First-principles data

| compound | system | method | remark | result |
|---|---|---|---|---|
| 4H-polytype SiC(000-1) covered by H | neutral N atom on C's site, A = 0.98 nm² per surface cell | RPBE//r²SCAN+rVV10 | r2SCAN+rVV10 missed its lab check; its electronic state is in doubt | segregation energy from the fifth atomic layer to the top atomic layer (negative if favourable) 0.62 eV |
| clean AlN(11-20) | neutral C atom on N's site, 1.07 nm² cell | RPBE//r²SCAN+rVV10 | r2SCAN+rVV10 missed its lab check | segregation energy from the fifth atomic layer to the top atomic layer (negative if favourable) -0.85 eV; segregation energy from the fifth atomic layer to the second atomic layer (negative if favourable) -0.23 eV; segregation energy from the fifth atomic layer to the third atomic layer (negative if favourable) -0.04 eV; segregation energy from the fifth atomic layer to the fourth atomic layer (negative if favourable) -0.05 eV |
| clean GaN(11-20) surface | neutral Zn atom on Ga's site, A = 1.14 nm² per surface cell | rev-vdW-DF2//r²SCAN+rVV10 | r2SCAN+rVV10 missed its lab check; may include the trapping of the dopant's carrier | segregation energy from the fifth atomic layer to the top atomic layer (negative if favourable) -0.50 eV; segregation energy from the fifth atomic layer to the second atomic layer (negative if favourable) -0.02 eV; segregation energy from the fifth to the third atomic layer (negative if favorable) -0.09 eV; segregation energy from the fifth atomic layer to the fourth atomic layer (negative if favourable) 0.08 eV |
| clean GaN(11-20) surface | neutral In atom on Ga's site, A = 1.14 nm² per surface cell | HSE06-D3(BJ)//r²SCAN+rVV10 | r2SCAN+rVV10 missed its lab check | segregation energy from the fifth atomic layer to the top atomic layer (negative if favourable) -0.21 eV; segregation energy from the fifth atomic layer to the second atomic layer (negative if favourable) -0.03 eV; segregation energy from the fifth to the third atomic layer (negative if favorable) -0.07 eV; segregation energy from the fifth atomic layer to the fourth atomic layer (negative if favourable) 0.03 eV |
| 4H-polytype SiC(0001) covered by H | neutral Sn atom on Si's site, A = 0.98 nm² per surface cell | RPBE//r²SCAN+rVV10 | r2SCAN+rVV10 missed its lab check | segregation energy from the fifth atomic layer to the top atomic layer (negative if favourable) -0.63 eV; segregation energy from the fifth to the third atomic layer (negative if favorable) -0.17 eV |
| clean AlN(11-20) | neutral Ge atom on Al's site, 1.07 nm² cell | rev-vdW-DF2//r²SCAN+rVV10 | r2SCAN+rVV10 missed its lab check; the reference has a trapped carrier, so it depends on that one's depth | segregation energy from the fifth atomic layer to the top atomic layer (negative if favourable) -2.20 eV; segregation energy from the fifth atomic layer to the second atomic layer (negative if favourable) -0.66 eV; segregation energy from the fifth atomic layer to the third atomic layer (negative if favourable) -0.47 eV; segregation energy from the fifth atomic layer to the fourth atomic layer (negative if favourable) -0.19 eV |
| clean AlN(11-20) | neutral Ga atom on Al's site, 1.07 nm² cell | r²SCAN+rVV10 | this method missed its lab check | segregation energy from the fifth atomic layer to the top atomic layer (negative if favourable) -0.29 eV; segregation energy from the fifth atomic layer to the second atomic layer (negative if favourable) 0.04 eV; segregation energy from the fifth atomic layer to the third atomic layer (negative if favourable) -0.03 eV; segregation energy from the fifth atomic layer to the fourth atomic layer (negative if favourable) 0.00 eV |
| clean GaN(11-20) | neutral Si atom on Ga's site, 1.14 nm² cell | HSE06-D3(BJ)//r²SCAN+rVV10 | r2SCAN+rVV10 missed its lab check; the reference has a trapped carrier, so it depends on that one's depth | segregation energy from the fifth atomic layer to the top atomic layer (negative if favourable) -0.74 eV; segregation energy from the fifth atomic layer to the second atomic layer (negative if favourable) -0.77 eV; segregation energy from the fifth to the third atomic layer (negative if favorable) -0.44 eV; segregation energy from the fifth atomic layer to the fourth atomic layer (negative if favourable) -0.19 eV |
| clean GaN(11-20) surface | neutral C atom on N's site, A = 1.14 nm² per surface cell | rev-vdW-DF2//r²SCAN+rVV10 | r2SCAN+rVV10 missed its lab check | segregation energy from the fifth atomic layer to the top atomic layer (negative if favourable) -0.71 eV; segregation energy from the fifth atomic layer to the second atomic layer (negative if favourable) -0.29 eV; segregation energy from the fifth to the third atomic layer (negative if favorable) -0.14 eV; segregation energy from the fifth atomic layer to the fourth atomic layer (negative if favourable) -0.09 eV |
| H-covered 4H-SiC(0001) | neutral Al atom on Si's site, 0.98 nm² cell | rev-vdW-DF2//r²SCAN+rVV10 | r2SCAN+rVV10 missed its lab check | segregation energy from the fifth atomic layer to the top atomic layer (negative if favourable) 0.35 eV; segregation energy from the fifth to the third atomic layer (negative if favorable) 0.02 eV; segregation energy from the fifth atomic layer to the top atomic layer, with that site's H gone to the gas as ½ H2 (negative if favourable) -0.51 eV |